Calculated properties

formula	system	method	net spin on all the C atoms [electrons]	net spin on all the O atoms [electrons]	net spin on all the Si atoms [electrons]
4H-SiC	oxygen–vacancy complex (OC–VC), 4H polytype, charge -1, spin 1/2, on the hexagonal site of C and the quasi-cubic site of C, about Cs symmetry	DD-PBE0 on HSE06 geometries	0.32	0.03	0.65